First-principles data

| Formula | Symmetry | Theory | ΔH_f [eV per atom] |
|---|---|---|---|
| PtLi2H2 | #139 | vdW-DF-cx | -0.47 |
| BiPbLa6O2 | #225 | r2SCAN meta-GGA | -1.65 |